DFT results

crystal & system & method & remark & result \\
\hline
Si vacancy with added H near the interface of pseudomorphic Si0.5Ge0.5 on Si(001) & 3.4 angstroms inside the silicon from interface 1 & HSE06 hybrid DFT & one site in one model; the defect moves or rebonds away from this site; not checked against measurements & H binding energy at fixed charge state q = -1 (free-atom reference, positive = bound) 3.01 eV \\
Mg at the coherent Rh(111)/Ru(0001) interface & 1 solute per 0.75 nm², 1:1 surface unit cell match, twist angle 0°, Ru strain -0.6% and -0.6% & RPBE & not checked against measurements; an idealized interface, with no sites tried inside the Ru & impurity segregation energy from substitutional solution in bulk rhodium, energetically most favourable site (negative if bound) 0.00 eV \\
uncovered (111) face of copper & C atom (bonded to O and Co; one of 2 alike) of intact adsorbed dicobalt hexacarbonyl tert-butylacetylene, adsorbed at an areal density of 0.67/nm² & r²SCAN+rVV10 & partly dissociated, with a bond stretched by over 18% & bond length d(C-O) 1.14 angstrom; bond length d(C-Co) 1.75 angstrom; height above the topmost non-hydrogen atom of the adsorbate-free surface 3.5 angstrom \\
H-terminated Ge(111) (one H per surface Ge atom) & etch step (*Ge)GeH3 + HF(g) → *GeH + GeH3F(g) (HF breaking the last Ge-Ge back bond), lateral cell size: 1.25 nm² & HSE06-D3(BJ)//r²SCAN+rVV10 & its k-points omit Γ, so the gap may be too wide & E_LUMO − E_vac of the slab (after the step, any gaseous product desorbed) -3.06 eV \\
SiO2(101) (α-cristobalite, 4.9 single silanols/nm²) & band of the umbrella of CH3 bonded to O (3 modes per cell) at the reacting site before the step O-Hf(OMe)3* + H2O → O-Hf(OH)(OMe)2* + MeOH (earlier: Hf(OMe)4 monomer binds at O-H and loses OMe as MeOH), slab model with a cell area of 1.6 nm² & r²SCAN+rVV10 & such values missed their lab check in r2SCAN+rVV10 & mean harmonic wavenumber weighted by IR intensity 1468 1/cm; harmonic wavenumber with deuterium substituted for hydrogen 1099 1/cm \\
ClF3/InP(110), clean surface & coverage 0.68 per nm², reacted: split into Cl (on In and P), 2 × F (on In) and F (on P), 3 Cl-F bonds opened & rev-vdW-DF2//r²SCAN+rVV10 & the same calculation in r2SCAN+rVV10 missed its lab check; other products may be lower & reactive adsorption energy relative to the gas-phase molecule (negative = exothermic) -8.11 eV \\
SiH2Cl2 adsorbed on AlN(0001), with three F for every four top Al atoms & coverage 1.00 per nm², reacted: split into SiH2Cl (on Al and F) and Cl (on Al), 1 Si-Cl bond opened & ωB97M-V//r²SCAN+rVV10 & not checked against measurements; the slab has an unscreened polarization field; other products may be lower & reactive adsorption energy relative to the gas-phase molecule (negative = exothermic) -2.01 eV \\
Zn2 cluster on Rh(111) & not reacted with the substrate & DFT (PBEsol) & the same calculation in r2SCAN+rVV10 missed its lab check & ΔE(upright or heaped − flat-lying) 1.43 eV \\
AbC BcA-stacked HfSSe/HfSe2 heterobilayer with HfSSe on top, ordered Se-Hf-S from the bottom & stacking listed bottom to top, anions in uppercase, layers strained to a common in-plane lattice constant & r²SCAN+rVV10 & not checked against measurements & bilayer energy minus that of the AbC AbC stacking sequence 22.54 meV per unit cell; interlayer spacing d (between the facing atomic planes) 3.275 angstrom; change in electrostatic potential from the bottom vacuum to the top vacuum 66.9 mV; interlayer shear mode of rigid layers 9.6 1/cm; interlayer breathing mode of rigid layers 26.4 1/cm; 2D electron density lost by the bottom layer to the top layer 0.12 ×10¹² cm⁻² \\
near-interface V_Si in a SiO2/Si0.75Ge0.25(110) stack (Si0.75Ge0.25 strained to Si) & 8.5 Å from interface 2 toward the Si0.75Ge0.25 interior, site neighbours 1 Ge + 3 Si, Fermi level at the valence-band edge of Si0.75Ge0.25, relative to elemental Si & HISS & one site in one model; a nearby site is lower; a lower state of another sort isn't counted; not checked against measurements & E_f (q = +1) 4.18 eV; E_f (q = 0) 4.21 eV; E_f (q = -2) 6.11 eV \\
amorphous HfO2/amorphous In2O3 heterostructure & Hf atom (bonded to 6 O at 2.02 to 2.26 Å; 3.1 Å from the defect's centre; 3.6 Å into the amorphous HfO2 from the interface) at an O vacancy with added S (charge +6; 2.2 Å into the amorphous HfO2 from the interface) in a stack & HSE06 hybrid DFT & one small model of the interface; includes a wider rearrangement of the stack & Hf IAO charge (ground state) 1.52 e \\
amorphous In-Ga-Zn-O (In:Ga:Zn = 3:1:1) & In atom (bonded to 5 O; 3.88 Å from the defect) at an O vacancy (charge +2; the missing O was bonded to 1 In and 2 Ga; nearest metals Ga at 2.1 Å, Ga at 2.2 Å, In at 2.8 Å, In at 3.4 Å and In at 3.5 Å) & r2SCAN meta-GGA & such values missed their lab check, which had only other elements; a learned potential made the glass & ¹¹⁵In quadrupole coupling C_Q (eQV_zz/h) 144 MHz; asymmetry ηQ of the quadrupole coupling tensor 0.68 \\